ωB97X-D3(BJ) run on gaseous BH2(OH2)⁺, singlet, cation of: aquadihydridoboron finished: Hirshfeld charge on the B atom = 0.39 e, Hirshfeld charge on each lone H on the central B = 0.01 e, Hirshfeld charge on the aqua ligand = 0.60 e
HSE06 hybrid DFT run on InGaZnO4 in P2/m, Sn on Ga's site next to a vacancy of O, with its cations ordered, on the O site with 2 Ga + 2 Zn neighbours at a mean 1.99 Å, net spin 1 μB at charge +2 and 0 μB at charge +1 (remark: one charge is never the lowest (negative U); the pair isn't bound at some charges) finished: mass-weighted displacement ΔQ between the charge states (+2/+1) = 3.88 amu^½ Å, largest displacement of an atom between the charge states (+2/+1) = 0.23 Å
DFT (PBEsol) run on Al in Fm3̄m, in tension along [211], other stresses relaxed (remark: past the first instability in r2SCAN) finished: true tensile stress (at 15% tensile strain) = 7.30 GPa, true tensile stress (at 17.5% tensile strain) = 7.43 GPa, true tensile stress (at 20% tensile strain) = 7.37 GPa, true tensile stress (at 22.5% tensile strain) = 7.12 GPa
HISS run on Si DB with Si_2O backbonding near the Al₂O₃/Si(001) interface, 0.6 Å into the Si from interface 2, the lower (001) face of Si against Al2O3, total charge 0, reaction: Si• + H2 → Si-H + H (remark: one path at one site in one model; the released atom ends up bonded, not free; the same calculation in HSE06 missed its lab check) finished: energy of the initial state relative to the neutral dangling bond alone and H2 in the gas = 0.09 eV, energy of the transition state relative to the neutral dangling bond alone and H2 in the gas = 1.05 eV, reaction energy from separated reactants to separated products = 0.95 eV
r2SCAN+rVV10 run on Sr-substituted polar orthorhombic Hf₀.₅Zr₀.₅O₂ with Sr on 3.12% of cation sites and 1.56% of the O sites vacant to compensate it, (111) film at +1% biaxial strain, one quasi-random Zr16Hf15SrO63 cell finished: effective coordination number of Sr = 6.3, mean bond length of Sr = 2.449 Å, effective coordination number of Hf = 6.7, mean bond length of Hf = 2.134 Å, effective coordination number of Zr = 6.6, mean bond length of Zr = 2.148 Å
r2SCAN+rVV10 run on clean Mo(110), H2O adsorbed on a full inhibitor layer of ethanol (bound by EtOH → C2H5O* + ½ H2; 5.9 per nm²), 1.54 nm² cell (remark: includes a rearrangement of the surface; the reference surface relaxed to a lower form) finished: shortest distance from the molecule's O to the surface's Mo = 2.25 Å, shortest distance from the molecule's H to the surface's O = 1.36 Å, elongation of the molecule's most stretched O-H bond on adsorption = 12 %, net Bader charge of the adsorbed molecule = -0.01 e
r2SCAN meta-GGA run on Dy₂O₃ in Ia3̄, Cl dopant on an O site (ClO) (remark: this charge state isn't settled) finished: distance from the Cl atom to its nearest neighbour, Dy (charge 0) = 2.53 Å, displacement of the Cl atom from the lattice site (charge 0) = 0.34 Å
r2SCAN+rVV10 run on one Cs atom on free-standing monolayer 1H-WS2 with two S vacancies, one in each face and as close as they can be, where it lands, in a periodic sheet of 79 atoms finished: highest filled level relative to the vacuum (on the atom's side) = -4.01 eV, lowest empty level relative to the vacuum (on the atom's side) = -3.56 eV
r2SCAN-D4//ωB97X-D3(BJ) run on the reactant complex of the gas-phase insertion SiH2Cl2 + SiH2 → SiH2ClSiH2Cl, singlet (remark: not checked against measurements) finished: enthalpy at 298 K relative to the separated reactants = -106.8 kJ/mol
ωB97M-V//ωB97X-D3(BJ) run on TaF₅···SiCl₂ reactant complex on the gas-phase insertion pathway to Ta(SiCl₂F)F₄, singlet (remark: not checked against measurements) finished: enthalpy at 298 K relative to the separated reactants = -72.8 kJ/mol
DD-PBE0 on HSE06 geometries run on monoclinic HfO2 in P21/c, C on O's site next to F on O's site, charge 0, spin 1/2, on the O site with 4 Hf at a mean 2.20 Å and the O site with 3 Hf at a mean 2.08 Å, about C1 symmetry, nucleus: Hf with 5 O at 2.07 to 2.17 Å, 1 F at 2.21 Å and 1 C at 2.23 Å, 2.23 Å from the atom with the most spin (remark: this charge is never the stable one; the isotropic part lacks core polarization) finished: isotropic ¹⁷⁷Hf hyperfine coupling a = 95.1 MHz, axial ¹⁷⁷Hf hyperfine coupling b (A∥ = a + 2b) = 12.6 MHz
r2SCAN ΔSCF run on TiN(111)/o-Hf₀.₅Zr₀.₅O₂/TiN(111) capacitor with 5.6 excess O atoms/nm², O atom (bonded to 1 Al at 2.14 Å, 2 Ti at 2.19 to 2.42 Å and 2 Hf at 2.20 to 2.32 Å; bonded to the added Al; 1.4 Å outside the electrode's outer plane that the polarization points towards) at Al on Ti's site (in the electrode's outer plane that the polarization points towards) in a stack (remark: atoms' shifts narrowly missed their lab check; one small model of the interface; the oxide has a head-to-head domain wall; the shift's zero is unsure by a few tenths of an eV) finished: core-level O 1s binding-energy shift (relative to the mean line 3 to 5.5 Å from the metal in the orthorhombic Hf0.5Zr0.5O2 without the defect) = 0.13 eV